Q: What does ωB97M-V/SMD//B3LYP-D4 give for the aqueous cleavage of the In-P bond of In(OH)2(H2O)-PH2 (a cluster model of InP) by acetic acid (3 further explicit waters, etchant at 1 mol/L, a path on which the metal first binds the new group) (remark: this method missed its lab check; includes the metal's uptake of water; the metal may hold too few waters)?
A: The electronic energy of the fourth transition state relative to the separated reactants (In-O breaks) is -52.1 kJ/mol, the electronic energy of the fourth intermediate relative to the separated reactants (with the bond whole and a new group other than water on the metal) is -66.7 kJ/mol, the electronic energy of the fifth transition state relative to the separated reactants (In-P breaks) is -60.0 kJ/mol and the electronic energy of the product complex relative to the separated reactants is -75.9 kJ/mol.

Task: estimate the ωB97M-V/SMD//B3LYP-D4 result for Ge-Ge bond breaking in Ge(OH)-Ge by HF2⁻ in water, corner site, ten-atom Ge cage with H termination, (111)-face cluster model (3 further explicit waters, etchant at 1 mol/L, associative path) (remark: this method missed its lab check).
Answer: electronic energy of the fourth transition state relative to the separated reactants (H transfer) 78.4 kJ/mol and electronic energy of the product complex relative to the separated reactants -36.1 kJ/mol